First-principles data

| formula | case | method | remark | energy change on going from the flat-lying to the heaped or upright form [eV] |
|---|---|---|---|---|
| Mn ad-cluster of 4 atoms on Ti(0001) | before reaction with the surface | r2SCAN+rVV10 | this method missed its lab check; rests on an intact structure that is metastable against reacting with the surface; the slab's magnetism may be an artefact; its magnetic state differs between methods | 1.22 |
| Nb_3 on clean rutile TiO2(110) | before reaction with the surface | GGA-PBEsol | the same calculation in r2SCAN+rVV10 missed its lab check; rests on an intact structure that is metastable against reacting with the surface; depends on the slab's thickness | 1.23 |